Computed values

An O atom (of a hydroxyl; neighbours Ga at 1.91 Å (which has 5 O), Zn at 1.93 Å (4 O); H at 0.984 Å; 0.98 Å from the defect) at interstitial H (charge +1; as a hydroxyl; nearest metals Ga at 2.4 Å, Ga at 2.5 Å, Zn at 2.5 Å, Ga at 2.6 Å and Ga at 3.4 Å) in amorphous GaZnO_x (Ga/Zn = 2/1) (convolved with a 1 eV broadening function, energies calibrated on the observed peak of ZnO) was studied in r2SCAN with half a core hole (remark: not checked against measurements; a learned potential made the glass; includes a lasting rearrangement of the glass), where its O K-edge absorption cross section at the 1st of 4 peaks equals 1.12 Mb, its O K-edge XAS peak cross-section (peak 2 of 4) equals 1.10 Mb, its oxygen K-edge X-ray absorption cross section at peak 3 of 4 equals 1.13 Mb and its O K-edge XAS intensity at the top of peak 4 of 4 (as a cross section) equals 0.59 Mb. The band of the Hf-Cl stretch of Cl bonded to Hf (the lower in wavenumber of 2 such; one mode per cell) at the reacting site after the step O-HfCl3* + H2O → O-HfCl2(OH)* + HCl (earlier: HfCl4 binds at O-H and loses Cl as HCl) on amorphous HfO2 with 6.7 OH per nm² (1.2 nm² cell) was studied in r2SCAN+rVV10 (remark: one small patch, and a learned potential made the glass; the product may have lower forms), where its mean bond distance of the stretching bonds equals 2.427 Å and its Cartesian spring constant between the bonded atoms along the internuclear axis equals 8.7 eV/Å². An O atom (bonded to 4 In; 3.10 Å from the defect) at interstitial H (charge +1; as a hydroxyl; nearest metals In at 2.6 Å, In at 2.6 Å, In at 2.6 Å, In at 2.7 Å and Zn at 2.8 Å) in amorphous InZnO_x (In/Zn = 2/1) was studied in r2SCAN meta-GGA (remark: such values missed their lab check; a learned potential made the glass; includes a lasting rearrangement of the glass), where its C_Q(¹⁷O) equals 2.25 MHz and its asymmetry parameter of the nuclear quadrupole interaction equals 0.40. Within PBEsol on rescaled r2SCAN geometries, the substitutional Ti-Ti pair on Al sites in Al1 Ru1 (Pm-3m) (structure type: CsCl, supercell: 108 sites, pair distance: 4.24 Å, site-to-site distance: 4.22 Å, shared host neighbors: 2) (remark: not checked against measurements) is found to have a binding energy E_b (positive values indicate an attractive interaction) of -0.031 eV. the reaction BH3* + Cl* → BH2* + HCl* on Mo(321) precovered with 7.2 Cl per nm² (supercell area of 1.11 nm²) was studied in RPBE//rev-vdW-DF2 (remark: the layer rearranges into a higher form than its reference, and a lower one may exist; it binds differently on the clean surface), where its change in apparent activation energy relative to the clean surface, both measured from the gas phase equals 1.05 eV. Within r2SCAN meta-GGA, Mg diffusing by the vacancy mechanism in Al1 Rh1 (Pm-3m) (replacing aluminum, with an aluminum-site vacancy as its partner) (remark: not checked against measurements) is found to have a vacancy–solute binding energy, positive for attraction of -0.09 eV. Within optB86b-vdW on r2SCAN geometries, Re diffusing interstitially in B2 Hf1 (P6/mmm) (remark: not checked against measurements) is found to have an in-plane migration barrier, (001) plane of 2.91 eV, a barrier to long-range 3D migration of 3.13 eV, an energy cost of the true interstitial over the most stable form, where it replaces a host atom on its site of 2.04 eV and an interstitial migration energy E_m along a path that never takes a substitutional site of 0.90 eV. Within HSE06 on r2SCAN+rVV10 geometries, polar orthorhombic (Pca21) ZrO2 (clamped to the polar phase's (101) plane at -1% biaxial strain, in its own lowest orientation) (remark: not checked against measurements) is found to have an offset of the highest occupied level from that of the polar Pca2_1 film, aligned at the anions of 0.00 eV and an anion-aligned conduction band edge, with the polar Pca21 film's conduction band edge as zero of 0.00 eV. The band of the symmetric Mo-O stretch of O bonded to Ga and Mo (mixed with the Ga-O stretch of O bonded to Ga and Mo; one mode per cell) at the reacting site after the step O-H* + O-MoO2Cl* → (O)2MoO2* + HCl (earlier: MoO2Cl2 binds at O-H and loses Cl as HCl) on a-InGaZnO4 (6.9 OH/nm²) (1.2 nm² surface cell) was studied in rev-vdW-DF2 (remark: not checked against measurements; one small patch, and a learned potential made the glass; the product may have lower forms), where its I_IR per cell (E ⊥ surface) equals 18 km/mol. Within r2SCAN + T-matrix and Boltzmann transport, a substitutional La impurity at the B site in cubic BN (q = +2, n_def = 1 × 10²⁰ cm⁻³, no scattering by free carriers) (remark: this method missed its lab check on dopants that give free carriers) is found to have a LTC at 300 K with the defect modelled solely by its mass difference ΔM of 324 W/m-K. Within r2SCAN meta-GGA, a Ga atom (neighbours O at 1.83, 1.84 and 1.87 Å; H at 1.62 Å; nearest metal Ga at 3.00 Å; 1.44 Å from the defect) at an O vacancy holding one H (charge -1; as H on metal; the missing O was bonded to 1 In and 3 Ga; nearest metals Ga at 1.4 Å, Ga at 2.0 Å, Ga at 2.3 Å, In at 3.1 Å and Ga at 3.3 Å) in amorphous InGaO_x (In/Ga = 1/2) (remark: such values missed their lab check; a learned potential made the glass; metals trap two of the electrons, and in HSE06 such forms are almost never as stable as charge +1) is found to have a C_Q(⁷¹Ga) of -20.3 MHz and an asymmetry parameter of the nuclear quadrupole interaction of 0.67. Within RPBE//r2SCAN+rVV10, the etch step (*N)3Si(NH2) + HF(g) + HF(g) → (*N)3SiF + HF(g) + NH3(g) (HF replacing NH2, with a second HF as the proton's relay) on (10-10) surface of β-Si3N4 terminated by NH2 (4.5 nm⁻²) and NH (4.5 nm⁻²) (cell area 1.32 nm²) (remark: not checked against measurements) is found to have a ΣE(isolated products) − ΣE(isolated reactants) of -1.20 eV, an energy of the adsorbed products relative to the separated reactants of -1.40 eV and a total desorption energy of the two gaseous products of 0.20 eV. Within r2SCAN on HSE06 geometries, a substitutional Ti impurity at the Ga site in zincblende GaAs (charge 0, spin 1/2, about D2d symmetry, nucleus: As with 3 Ga at 2.45 to 2.46 Å and 1 Ti at 2.51 Å, 2.51 Å from the atom with the most spin, mean of 4 alike) (remark: the isotropic part lacks core polarization; in a test radical the isotropic part was over 25% off the all-electron value) is found to have a Fermi contact hyperfine constant of ⁷⁵As of -44.1 MHz and a ⁷⁵As anisotropic HFCC (A∥ − A_iso)/2 of -5.26 MHz. Within B3LYP-D4/C-PCM with no outer waters, [VF2(OH)2(H2O)2]⁻(aq) (distorted octahedron, S = 1) is found to have a shortest V–F bond length of 1.940 Å, a max. V-F bond distance of 1.953 Å, a shortest bond distance r(V–OH) of 1.906 Å, a maximum V–O bond length to a hydroxide ligand of 1.922 Å, a shortest bond distance between vanadium and an aqua ligand of 2.197 Å and a length of the longest vanadium–water bond of 2.285 Å. A Zn atom (bonded to 3 O; 3.60 Å from the defect) at an O vacancy (charge +2; the missing O was bonded to 1 Ga and 3 Zn; nearest metals Ga at 2.0 Å, Zn at 2.1 Å, Zn at 2.6 Å, Zn at 2.7 Å and Ga at 3.2 Å) in amorphous GaZnO_x (Ga/Zn = 1/5) was studied in HSE06 on r2SCAN geometries (remark: such values missed their lab check; a learned potential made the glass), where its ⁶⁷Zn C_Q equals 49.1 MHz. Within HSE06 on r2SCAN geometries, an H atom (of a hydroxyl; nearest O at 0.970 and 2.35 Å; its O has Ga at 1.89 Å (which has 4 O), In at 2.35 Å (6 O), Zn at 2.38 Å (5 O)) at interstitial H (charge +1; as a hydroxyl; nearest metals Ga at 2.4 Å, In at 2.7 Å, Ga at 3.0 Å, Zn at 3.1 Å and Ga at 3.4 Å) in In-Ga-Zn oxide (amorphous, 1:4:1 metal atomic ratio) (remark: such values missed their lab check, which had only other elements; a learned potential made the glass) is found to have a ²H C_Q of 0.289 MHz and an asymmetry parameter of the nuclear quadrupole interaction of 0.07. A substitutional Bi impurity at the Y site in trigonal YOF (atoms exchanged with reservoirs of the pure elements) was studied in HSE06 hybrid DFT (remark: a hybrid suits this metal reservoir poorly; not checked against measurements), where its defect formation energy E^f for a mid-gap Fermi level equals 6.98 eV, its most stable charge state with the Fermi level at midgap equals 0.00 e, its formation energy in the +2 charge state with the Fermi level at the valence band maximum equals 4.57 eV, its formation energy in the +1 charge state with the Fermi level at the valence band maximum equals 5.69 eV and its formation energy in the 0 charge state with the Fermi level at the valence band maximum equals 6.98 eV. Within r2SCAN+rVV10//rev-vdW-DF2, the elementary step RhO(cod)(ads) → RhO(ads) + cod(ads) on Rh(100) (cod: 1,5-cyclooctadiene) (remark: this method puts whole depositions too far uphill) is found to have a ΔE_rxn (species adsorbed separately) of 0.34 eV. A C atom (in C7H11NZr; bonded to 3 H and N; one of 2 alike) of the adsorbed product of the step O-H* + O-Zr(C5H5)(NMe2)2* → (O)2Zr(C5H5)(NMe2)* + HNMe2 (earlier: ZrCp(NMe2)3 binds at O-H and loses NMe2 as HNMe2) on hydroxylated α-Al2O3(0001), with 15.3 bridging OH per nm² (coverage 0.73 per nm²) was studied in PBEsol ΔSCF on r2SCAN+rVV10 geometries (remark: not checked against measurements; the product may have lower forms), where its C 1s core-level shift (CLS) referenced to C with 3 H and one N as bonded neighbors in an isolated ZrCp(NMe2)3 molecule equals -1.39 eV. Within DFT-LDA, antipolar Pbca-Hf0.5Zr0.5O2 with 3.12% of the host cations replaced by beryllium and 1.56% of the oxygen sites left vacant to compensate (epitaxial constraint: polar phase (111), biaxial strain -2%, orientation of lowest energy for this phase, 1 SQS, Zr16Hf15BeO63) (remark: not checked against measurements) is found to have a ΔE vs. polar Pca21 film of -14.3 meV per formula unit. a single Co adatom on Ta(110) with Cu in a quarter of its top layer was studied in transition-state theory on PBEsol with r2SCAN+rVV10's prefactor (remark: not checked against measurements; may be too low, as the atom has already sunk at this saddle; the adatom is metastable, as it's lower once it enters or rearranges the surface; functionals disagree on its spin; the added element's arrangement is assumed; the prefactor is assumed, and may be tenfold off), where its Γ_ex per path for adatom exchange with a surface atom at 25 °C equals 1.4e+06 s⁻¹, its Γ_ex per path for adatom exchange with a surface atom at 100 °C equals 3e+07 s⁻¹, its Γ_ex per path for adatom exchange with a surface atom at 250 °C equals 9.4e+08 s⁻¹ and its Γ_ex per path for adatom exchange with a surface atom at 400 °C equals 6.4e+09 s⁻¹. Within CCSD(T) with measured sublimation enthalpies, the reaction Ir(acac)(CO)2(g) + 3/2 N2H4(g) → Ir(s) + 3 HCN(g) + 4 CO(g) + 5 H2(g) (acac: acetylacetonate) is found to have a heat of reaction at 298 K (ΔH) of 4.96 eV. Within r2SCAN meta-GGA, a Ga atom (bonded to 5 O at 1.82 to 2.25 Å) in amorphous GaZnO_x (Ga/Zn = 5/1) (no defects, quench #8) (remark: such values missed their lab check; a learned potential made the glass) is found to have a C_Q(⁷¹Ga) of -24.9 MHz and an asymmetry parameter of the nuclear quadrupole interaction of 0.53. Within ωB97X-D3(BJ), the protonolysis reaction ScH2Br(g) + H2(g) → ScH3(g) + HBr(g) is found to have a Sc–H internuclear separation for the new bond in the first-listed product of 1.82 Å, a Mayer's bond order for the new scandium-hydrogen bond in the first-listed product of 0.96, a q_Hirshfeld(Sc) in product 1 of 0.73 e, a newly formed H–Br bond distance in product 2 of 1.42 Å and a Mayer bond order between the newly bonded H and Br atoms in the second product of 0.99.